compound, case, theory, remark, initial-state O 1s binding-energy shift (relative to its element's mean in the defect-free film) [eV], initial-state O 1s binding-energy shift (relative to the same atom without the defect) [eV]
low-density amorphous InGaZnO4 (5.53 g/cm³), "O atom (bonded to 2 Ga and 1 Zn; to 1 In, 2 Ga and 1 Zn without the defect; 2.53 Å from the defect) at interstitial H (charge -1; as a hydroxyl; nearest metals Zn at 2.4 Å, Ga at 2.5 Å, In at 2.5 Å, In at 2.8 Å and Ga at 3.2 Å)", r²SCAN, "not checked against measurements; a learned potential made the glass; metals trap two of the electrons, and in HSE06 such forms are almost never as stable as charge +1; includes a lasting rearrangement of the glass; without the cell's charged background, about 0.2 eV higher per unit of positive charge; with the core hole its sign may differ", 0.10, -0.58